Calculated properties

K2PdC2 in P-3m1, +1.2% uniaxial strain along [0001] | rSCAN | energy relative to the unstrained structure 2.305 meV atom⁻¹ | σ_uniaxial (tensile > 0) 2.889 GPa